{"compound": "BaTaO3", "space_group": "Pm-3m", "method": "PBEsol", "magnetic moment [μB/atom]": 0.00}
{"compound": "CeCuS2", "space_group": "P21/c", "method": "r²SCAN", "shear modulus [GPa]": 40, "Young's modulus [GPa]": 102}